Calculated properties

Pu5Os3 in I4/mcm, #140
functional: r2SCAN
net magnetization: 1.68 T
P(EF): 69 %